Calculated properties

r2SCAN with spin–orbit coupling gives monoclinic Na₃Au(S₂O₃)₂·2H₂O in P2₁/c a valence spin splitting of 0.00 meV, a valence spin splitting coefficient α of 0.00 eV Å, a conduction spin splitting of 0.00 meV and a conduction spin splitting coefficient α of 0.00 eV Å. r2SCAN+rVV10 predicts that hexagonal CsUS₃ in P6₃/mmc has a nearest neighbours (U–S) of 2.63 Å and a nearest neighbours (Cs–S) of 3.68 Å. r2SCAN predicts that Rb2CrAgH6 in P-3m1 has a nearest neighbours (Cr–H) of 1.76 Å, a nearest neighbours (Ag–H) of 2.11 Å and a nearest neighbours (Rb–H) of 3.03 Å. r2SCAN gives tetragonal Ba₂MgPt₄Sn₃ in P4̄m2 a reflectance (450 nm) of 38 %, a reflectance (550 nm) of 56 %, a reflectance (633 nm) of 58 % and a reflectance (650 nm) of 58 %. r2SCAN+rVV10 predicts that orthorhombic Rb₂MnZrS₄ in Fddd has a quadrupole coupling size (Mn) of 27.9 MHz, a highest NQR line (Mn) of 8.32 MHz, a field gradient Vzz (Zr) of -5.87 ×10²¹ V/m², a field gradient's asymmetry (Zr) of 0.73, a quadrupole coupling size (Zr) of 25.0 MHz and a highest NQR line (Zr) of 6.91 MHz. r2SCAN gives rhombohedral Ba₃Sr₃NbO₈ in R3̄m a magnetisation of 0.033 T and a spin polarisation at Fermi level of 43 %. r2SCAN+U predicts that orthorhombic NaAlCrF₆ in Imma has a magnetisation of 0.41 T. r2SCAN gives tetragonal PdSi in P4/nmm a wavelength (dip in reflectance) of 570 nm and a reflectance (dip in reflectance) of 45 %. r2SCAN predicts that Ti3AlO in Cmcm has a reflectance (450 nm) of 50 %, a reflectance (550 nm) of 53 %, a reflectance (633 nm) of 52 % and a reflectance (650 nm) of 51 %. r2SCAN gives monoclinic HfPdAu₄ in C2/m a resistivity times mean free path along worst axis of 23.1 ×10⁻¹⁶ Ω m². r2SCAN gives orthorhombic WRhPt₂ in Pmmn a states at Fermi level with spin-orbit coupling of 0.73 per eV per atom and a cohesive energy with spin-orbit coupling of 6.08 eV/atom. r2SCAN predicts that RuRh2PtGa4 in R-3m has a states at Fermi level with spin-orbit coupling of 0.38 per eV per atom. r2SCAN+rVV10 predicts that trigonal Zr₂Te₂Se in P3̄m1 has a reflectance (450 nm) of 41 %, a reflectance (550 nm) of 41 %, a reflectance (633 nm) of 45 % and a reflectance (650 nm) of 44 %. r2SCAN+rVV10 predicts that tetragonal Ba₂TaSe₂S₂ in I4/mmm has a band centre from the Fermi level (filled shells, S 3p) of -4.34 eV. HSE06 predicts that rhombohedral Mg₃IrO₆ in R3̄ has an electron effective mass of 2.40 electron masses. HSE06 predicts that La3B2N3 in P2/m has a calculated band gap of 0.00 eV.